Calculated properties

clean Cu(111) vs. amorphous HfO$_{2}$ with 6.7 OH/nm², initial uptake of tetrakis(tert-butoxo)hafnium after the inhibitor butylphosphonic acid (100 Pa; a full layer wherever it stays), P$_{prec}$ = 10 Pa
functional: transition-state theory on r2SCAN+rVV10 (no better than guessing on published processes)
remark: this method missed its lab check on sticking probabilities; first steps on ideal surfaces, not a film's selectivity; one patch of a glass that a learned potential made; this approach missed its lab check on selectivity; uptake on Cu(111) is rough; uptake on HfO2 is rough
log10 of the Cu(111)/HfO$_{2}$ uptake rate ratio at 150 °C: -28.3
log10 of the Cu(111)/HfO$_{2}$ uptake rate ratio at 250 °C: -22.6
log10 of the Cu(111)/HfO$_{2}$ uptake rate ratio at 350 °C: -18.8